Computed values

1. TiTa2W2Cr (C2/m): r²SCAN+rVV10 (remark: doubtful: it includes the strain energy of another functional's geometry) ΔHf 0.0 eV per atom
2. SnGe3 (P-4m2): GGA-PBE ΔHf 0.0 eV per atom
3. ReGa2 (P63/mmc): SCAN (remark: doubtful: it includes the strain energy of another functional's geometry) ΔHf 0.3 eV per atom
4. Sn2SSeTe2 (P3m1): TPSS (remark: doubtful: it includes the strain energy of another functional's geometry) ΔHf -0.2 eV per atom
5. SrAl2Ge2 (P-3m1): GGA-PBE ΔHf -0.4 eV per atom
6. Hf3Ni2Si3 (Cmcm): GGA-PBE ΔHf -0.9 eV per atom
7. AuGa2 (Fm-3m): RPBE ΔHf -0.2 eV per atom
8. NiCo2B (Pnma): GGA-PBEsol ΔHf -0.2 eV per atom
9. IrPt2NiSi4 (Pm): GGA-PBE ΔHf -0.6 eV per atom
10. GaAlN2 (Pna21): DFT-LDA (remark: doubtful: it includes the strain energy of another functional's geometry) ΔHf -1.2 eV per atom
11. SnSiO4 (Pmma): GGA-PBE ΔHf -2.0 eV per atom
12. CaOsO3 (I4/mcm): SevenNet-l3i5 (machine-learned potential) ΔHf -1.7 eV per atom
13. Sb4GaAlAs6 (P3m1): r²SCAN (remark: doubtful: it relaxed to a cell whose proportions differ from the given one's by over 8%) ΔHf -0.1 eV per atom
14. GaAl2BP4 (Cm): MACE-MPA-0 (machine-learned potential) ΔHf -0.2 eV per atom
15. Ti2SeS (P-6m2): PET-MAD-S 1.6 (machine-learned potential) ΔHf -1.4 eV per atom
16. Al3AsSb2 (I-4m2): optB88-vdW (remark: doubtful: it includes the strain energy of another functional's geometry) ΔHf -0.3 eV per atom
17. NiCu2Al (F-43m): GGA-PBE ΔHf -0.3 eV per atom
18. WCo6 (I4/mmm): GGA-PBEsol ΔHf 0.1 eV per atom
19. TaWS4 (P-6m2): rev-vdW-DF2 ΔHf -1.1 eV per atom
20. TaW2Mo2 (I4/mmm): GGA-PBE ΔHf -0.1 eV per atom
21. Tl2InSbS4 (P-42m): GGA-PBE ΔHf -0.2 eV per atom
22. VS2 (P63/mmc): PBE+D3(BJ) ΔHf -1.0 eV per atom
23. CoPt2NiAl4 (I4mm): PET-OMat-S (machine-learned potential) ΔHf -0.8 eV per atom
24. La2AuZn (P4/mmm): SCAN (remark: doubtful: it includes the strain energy of another functional's geometry) ΔHf -0.7 eV per atom